DFT results

Q: What does PBE0-D3(BJ) give for gaseous NiHF?
A: The μ is 2.16 D, the energy of the highest-lying occupied molecular orbital is -8.93 eV, the calculated energy difference between the LUMO and the HOMO is 4.87 eV, the zero-point correction is 17.5 kJ mol⁻¹, the entropy at 298 K and standard pressure is 256 J/(mol K) and the harmonic wavenumber of the strongest infrared band is 1954 cm-1.

Q: What does scalar-relativistic r²SCAN give for a free pair of neutral nitrogen and lead atoms (lowest electronic state found, positive if the Pb end is positive)?
A: The dipole moment at a separation of 0.2 Å is 1.41 D, the dipole moment at a separation of 0.25 Å is 1.66 D, the dipole moment at a separation of 0.3 Å is 1.57 D, the dipole moment at a separation of 0.35 Å is 2.91 D, the dipole moment at a separation of 0.4 Å is 3.55 D and the dipole moment at a separation of 0.45 Å is 3.44 D.

Task: estimate the ωB97M-V without VV10//ωB97X-D3(BJ) result for gaseous HfCl(OMe)2 (name: chlorodimethoxohafnium).
Answer: dipole moment μ 3.37 D

Task: estimate the scalar-relativistic r²SCAN result for a free pair of neutral silicon and lead atoms (lowest electronic state found, positive if the Pb end is positive).
Answer: dipole moment at a separation of 0.25 Å 0.13 D, dipole moment at a separation of 0.3 Å 4.80 D, dipole moment at a separation of 0.35 Å 2.25 D, dipole moment at a separation of 0.4 Å 2.82 D, dipole moment at a separation of 0.45 Å 0.83 D and dipole moment at a separation of 0.5 Å 0.14 D

Task: estimate the ωB97M-V without VV10//ωB97X-D3(BJ) result for gaseous W(CO)5(OH2) (name: aquapentacarbonyltungsten).
Answer: dipole moment μ 6.09 D

Task: estimate the scalar-relativistic r²SCAN result for a free pair of neutral chlorine and bismuth atoms (lowest electronic state found, positive if the Bi end is positive).
Answer: dipole moment at a separation of 0.7 Å -1.23 D, dipole moment at a separation of 0.8 Å -0.23 D, dipole moment at a separation of 0.9 Å -0.14 D, dipole moment at a separation of 1 Å -0.59 D, dipole moment at a separation of 1.1 Å -1.22 D and dipole moment at a separation of 1.2 Å -1.79 D

Task: estimate the ωB97X-D3(BJ) result for gaseous Sc(N(CH3)2)2Cl.
Answer: μ 3.28 D

Q: What does ωB97M-V without VV10//ωB97X-D3(BJ) give for gaseous MoCl6 (name: molybdenum hexachloride)?
A: The dipole moment μ is 0.00 D.